Calculated properties

According to r²SCAN, an O atom (neighbours Ga at 1.85 Å (which has 4 O), Ga at 1.96 Å (5 O), In at 2.16 Å (5 O)) in amorphous InGaZnO<sub>4</sub> (quenched structure 1, no defects) (remark: not checked against measurements; a learned potential made the glass) has an O 1s binding energy shift without final-state effects, relative to the O average in the defect-free film of 0.43 eV.